{"compound": "Sn5Sb2Te8", "space_group": "I4/mmm, no. 139", "method": "r2SCAN+rVV10", "heat of formation [eV per atom]": -0.2}
{"compound": "Hf2Pd2Hg", "space_group": "P4/mbm, no. 127", "method": "r2SCAN", "volume [Å3/atom]": 19}
{"compound": "K3SbS4 (potassium thioantimonate)", "space_group": "I-43m, no. 217", "system": "no spin", "method": "PBE", "D_calc [g cm⁻³]": 2.51, "cohesion energy [eV per atom]": 3.09}
{"compound": "ThCoGe", "space_group": "P4/nmm, no. 129", "method": "r2SCAN", "compression modulus [GPa]": 97}
{"compound": "Tl2UTcO6", "space_group": "Fm-3m, no. 225", "method": "r2SCAN", "heat of formation [eV per atom]": -2.0}
{"compound": "VO2F (vanadium dioxyfluoride)", "space_group": "C2, no. 5", "method": "r2SCAN+rVV10", "D_calc [g cm⁻³]": 3.53, "E_hull (compound itself excluded from the hull) [meV/atom]": 62, "cohesion energy [eV per atom]": 5.49}
{"compound": "CsGeF3", "space_group": "R3m", "method": "r2SCAN+rVV10", "volume [Å3/atom]": 20}
{"compound": "TiP2Se3S3", "space_group": "P-1", "method": "r2SCAN", "heat of formation [eV per atom]": -0.6}
{"compound": "Cd2InGe2N5", "space_group": "C2221, no. 20", "method": "r2SCAN", "net magnetic moment μ [μ_B/atom]": 0.0}
{"compound": "KYBe4N4", "space_group": "P4/mcc, no. 124", "method": "HSE06", "computed band gap [eV]": 3.4}
{"compound": "Cs2Sr(O2)2", "space_group": "I-42d, no. 122", "method": "DD-r2SCANH with spin-orbit coupling", "computed band gap [eV]": 6.0}
{"compound": "BaMg(SO4)2", "space_group": "C2/m, no. 12", "method": "PBE", "heat of formation [eV per atom]": -2.1}